Computed values

Compound	Case	Functional	Remark	Bader charge on the attacked W atom [e]	Atoms-in-molecules (AIM) net charge of the leaving oxygen [e]
amorphous phase of WO$_{3}$	reaction W-O + HF → W-F + H-O of one molecule with one W-O bond, at a representative 1.93 Å W–O bond, attacked W coordinated by 6 O, leaving O by 2 W, W–O–W angle 109°, before adsorption of the molecule	r²SCAN+rVV10	a learned potential made the glass; its cells are open ones, with large voids	3.07	-1.04